{"formula": "magnesium thioindate", "sg": "Fd-3m", "case": "temperature: 600, doping: 19", "xc": "r²SCAN's bands with HSE06's correction to the gap (with spin-orbit coupling)", "computed band gap with SOC (negative for band overlap) [eV]": 2.74}
{"formula": "K2Ni3Se4", "sg": "Fddd", "case": "temperature: 600, doping: 19", "xc": "r²SCAN's bands with HSE06's correction to the gap (with spin-orbit coupling)", "computed band gap with SOC (negative for band overlap) [eV]": 1.64}